crystal & symmetry & method & remark & result \\
\hline
Mg$_2$LaTaO$_6$ & R$\bar{3}$, No. 148 & MACE-MPA-0+D3(BJ) (machine-learned potential) & - & C44 70.74 GPa; Poisson's ratio (Hill) 0.282; longitudinal wave velocity of the polycrystalline aggregate 6.524 km/s; transverse wave speed c$_T$ in a polycrystalline solid 3.594 km/s; Debye temperature from elastic wave velocities 508.0 K \\
Sc$_4$InN$_5$ & R$\bar{3}$m, No. 166 & MACE-MPA-0 (machine-learned potential) & - & C44 110.0 GPa \\
TiVMnCo & P4mm, No. 99 & PET-OMat-S (machine-learned potential) & - & C44 68.58 GPa; Poisson's ratio (Hill) 0.315; longitudinal wave velocity of the polycrystalline aggregate 6.402 km/s; transverse wave speed c$_T$ in a polycrystalline solid 3.328 km/s; Debye temperature from elastic wave velocities 477.9 K \\
TiNb2CN2 & P-3m1 & MACE-MPA-0 (machine-learned potential) & - & C44 172.3 GPa \\
Ca4AsSbO & I4mm & SevenNet-0+D3(BJ) (machine-learned potential) & - & C44 19.06 GPa; Poisson's ratio (Hill) 0.306; longitudinal wave velocity of the polycrystalline aggregate 4.697 km/s; transverse wave speed c$_T$ in a polycrystalline solid 2.485 km/s; Debye temperature from elastic wave velocities 288.5 K \\
Co$_3$Ag & I4/mmm, No. 139 & MACE-MPA-0 (machine-learned potential) & - & C44 78.29 GPa; Poisson's ratio (Hill) 0.349 \\
BaAgNiP$_2$ & I$\bar{4}$m2, No. 119 & MACE-MPA-0 (machine-learned potential) & doubtful: it relaxed to a cell whose proportions differ from the given one's by over 8% & C44 23.57 GPa \\
TiV$_2$MoO$_{10}$ & P4mm, No. 99 & CHGNet 0.3.0 (machine-learned potential) & - & C44 16.89 GPa; Poisson's ratio (Hill) 0.291 \\
cooperite (PtS) & - & r²SCAN & - & C44 29.09 GPa; Poisson's ratio (Hill) 0.387; longitudinal wave velocity of the polycrystalline aggregate 4.364 km/s; transverse wave speed c$_T$ in a polycrystalline solid 1.877 km/s; Debye temperature from elastic wave velocities 238.0 K \\
CuPt-ordered InGaP2 & R3m & SevenNet-l3i5 (machine-learned potential) & - & C44 32.26 GPa; Poisson's ratio (Hill) 0.249; longitudinal wave velocity of the polycrystalline aggregate 4.925 km/s; transverse wave speed c$_T$ in a polycrystalline solid 2.846 km/s; Debye temperature from elastic wave velocities 328.1 K \\
Ca3CoTiO6 & R-3c & rigid-ion Morse (force field) & - & C44 54.61 GPa; ω$_{max}$(Γ) of the simulation cell 796.4 cm⁻¹; Poisson's ratio (Hill) 0.286; longitudinal wave velocity of the polycrystalline aggregate 6.867 km/s; transverse wave speed c$_T$ in a polycrystalline solid 3.759 km/s; Debye temperature from elastic wave velocities 542.1 K \\
Sn2GeSTe2 & P3m1 & MACE-MPA-0 (machine-learned potential) & - & C44 10.43 GPa; Poisson's ratio (Hill) 0.313; longitudinal wave velocity of the polycrystalline aggregate 2.614 km/s; transverse wave speed c$_T$ in a polycrystalline solid 1.365 km/s; Debye temperature from elastic wave velocities 147.5 K \\